DFT results

AM05 run on PbZnS2 (R-3m), -3% biaxial strain in the (0001) plane finished: me* = 0.18 m₀
DFT (PBEsol) run on monoclinic ordered Mg₀.₁₂₅Zn₀.₈₇₅O (Cm, no. 8), uniaxial strain ∥ [100]: +2% finished: me* = 0.16 m₀
DFT (PBEsol) run on Te2P2O9 (Cc), +1.5% uniaxial strain along [100] (remark: doubtful) finished: me* = 2.46 m₀
r2SCAN meta-GGA run on monoclinic Zn₃Al₂SnO₈ (Cm, no. 8), fixed Cd₃Al₂SnO₈ cell finished: me* = 0.26 m₀
SCAN run on trigonal CsInMo₂O₈ (P-3m1, no. 164) (remark: doubtful) finished: me* = 3.16 m₀
r2SCAN meta-GGA run on tetragonal KYZr₂O₆ (P4/mmm, no. 123) finished: me* = 0.55 m₀
DFT (PBEsol) run on tetragonal YAlN₂ (P4/mmm, no. 123) finished: me* = 0.10 m₀
DFT-LDA run on tetragonal Zr₂GeSiO₈ (P-4m2, no. 115), (100) in-plane biaxial strain of -1.5% finished: me* = 0.65 m₀
DFT (PBEsol) run on tetragonal Hf₂GeSiO₈ (I-4, no. 82) finished: me* = 1.20 m₀
DFT (PBE) run on orthorhombic KSrVO₄ (Pnma, no. 62), (100) in-plane biaxial strain of +1.5% (remark: doubtful) finished: me* = 5.34 m₀
DFT (PBE) run on rhombohedral Li₂NbBiO₆ (R3, no. 146) finished: me* = 0.66 m₀
LDA+SOC run on hexagonal MoSeTe (P-6m2, no. 187) (remark: doubtful) finished: me* = 0.48 m₀
DFT (PBEsol) run on TaSbO5 (Amm2), -0.8% uniaxial strain along [010] finished: me* = 0.47 m₀
rev-vdW-DF2 run on orthorhombic SnPbO₂ (Cmc2₁, no. 36), at a pressure of 1 GPa finished: me* = 0.28 m₀
DFT (PBEsol) run on orthorhombic BaCaTi₂O₆ (Amm2, no. 38) (remark: doubtful) finished: me* = 0.72 m₀
DFT (PBEsol) run on monoclinic Pb₃ZrTi₂O₉ (Pm, no. 6), (001) in-plane biaxial strain of +2.25% (remark: doubtful) finished: me* = 1.03 m₀
r2SCAN meta-GGA run on WMoS₂Te₂, two-dimensional crystal, ε_biax = +3% in plane finished: me* = 0.38 m₀
r2SCAN meta-GGA run on Cd5HgTe6 (P3m1) finished: me* = 0.06 m₀
DFT (PBEsol) run on ordered Hf₀.₈Zr₀.₂Se₂, two-dimensional crystal (remark: doubtful) finished: me* = 0.32 m₀
r2SCAN meta-GGA run on ZrO2 (Pca21), +0.5% biaxial strain in the (001) plane (remark: doubtful) finished: me* = 1.94 m₀
PBE+D3 run on In₄Ga₂Se₅S, two-dimensional crystal, ε_biax = -0.75% in plane finished: me* = 0.20 m₀
DFT (PBEsol) run on Pb2ZrTiO6 (P4/mmm) (remark: doubtful) finished: me* = 0.27 m₀
vdW-DF-C09 run on PbCaSb4O12 (P-31m) finished: me* = 0.38 m₀
DFT (PBEsol) run on LuNbO4 (P-4m2) (remark: doubtful) finished: me* = 0.57 m₀
GLLB-SC run on GaP, (001) in-plane biaxial strain of -1.2% finished: me* = 0.31 m₀; vs measured: unstrained GaP (zincblende, F-43m): electron mass 0.35 m_e (X minimum)
DFT (PBEsol) run on monoclinic ordered Ge₁.₅Si₁.₅N₄ (Pm, no. 6), (001) in-plane biaxial strain of -3% finished: me* = 0.44 m₀
GLLB-SC run on orthorhombic PbF₂, (001) in-plane biaxial strain of +3.6% finished: me* = 0.78 m₀
DFT (PBEsol) run on monoclinic HfZr₂SiO₈ (C2/m, no. 12), uniaxial strain ∥ [100]: -1% (remark: doubtful) finished: me* = 0.68 m₀
r2SCAN meta-GGA run on Cs2KAsI6 (Fm-3m) finished: me* = 0.41 m₀
DFT (PBEsol) run on rhombohedral ordered Ge₀.₇₅Si₀.₂₅ (R3m, no. 160) (remark: doubtful) finished: me* = 0.04 m₀
DFT (PBE) run on trigonal LuF₃ (P-3m1, no. 164), (0001) in-plane biaxial strain of +2.4% finished: me* = 0.52 m₀
DFT-LDA run on tetragonal SbAlO₃ (P4mm, no. 99), at a pressure of 0.5 GPa finished: me* = 0.32 m₀